Computed values

AlPt [P2₁3]
functional: PBEsol + defect scattering theory
remark: not checked against measurements; only the initial slope, as a whole at.% may add far less; may not be converged with the cell's size; spin-orbit coupling would change it
residual resistivity per at.% excess Pt in the dilute limit, with Pt_Al antisite defects: 55.9 μΩ cm

PtAl2 [Fm-3m]
functional: r2SCAN + defect scattering theory
remark: not checked against measurements; spin-orbit coupling would change it
Δρ0/Δc for excess Pt incorporated as interstitial Pt, c in at.%, c → 0: 6.52 μΩ cm